Calculated properties

diffusion of the pair of substitutional Si and a vacancy on Ta sites along the (11-22) twin boundary in WC-type TaN; r²SCAN (remark: not checked against measurements; not relaxed in its magnetic state); defect segregation energy with respect to bulk TaN (negative = bound): -3.57 eV